DD-PBE0 on HSE06 geometries gives an interstitial nickel atom in sapphire (Al2O3) (charge +1, spin 1/2, about Ci symmetry, nucleus: Al with 6 O at 1.83 to 2.03 Å, 2.81 Å from the atom with the most spin, mean of 2 alike) (remark: the isotropic part lacks core polarization) an isotropic component of the aluminum-27 hyperfine interaction of -1.12 MHz and an axial part b of the aluminum-27 hyperfine interaction (A∥ = A_iso + 2b) of 0.87 MHz.

PBEsol on HSE06 geometries gives a lithium substitutional on aluminum complexed with a silicon substitutional on aluminum in 2H-AlN (charge 0, spin 1/2, about C1 symmetry, nucleus: Al with 4 N at 1.86 to 1.92 Å, 1.88 Å from the atom with the most spin) (remark: the isotropic part lacks core polarization) an isotropic component of the aluminum-27 hyperfine interaction of -20.2 MHz and an axial part b of the aluminum-27 hyperfine interaction (A∥ = A_iso + 2b) of 0.93 MHz.